Calculated properties

Q: What does a learned potential (on structures that it relaxed and DFT didn't) give for OI-hafnium(IV) oxide (ion: O, by: vacancy, directions: 3)?
A: The 3D percolation barrier for oxygen vacancy hopping, computed with a machine-learning force field (MLFF) is 0.65 eV.

Q: What does r²SCAN+rVV10 give for Bi3OTe3 (12-32) (#176)?
A: The surface formation energy is 0.38 J/m².

Q: What does r²SCAN give for Nb4MoGe5Sb5 (#85)?
A: The theoretical density is 8.42 g/cc, the decomposition energy ΔEd (compound minus competing phases) is 23 meV per atom, the cohesion energy is 4.53 eV per atom and the electronic DOS g(EF) is 0.27 per eV per atom.

Task: estimate the r²SCAN+rVV10 result for Ag2ZnSiSe4 (#82).
Answer: magnetic moment 0.00 μB/atom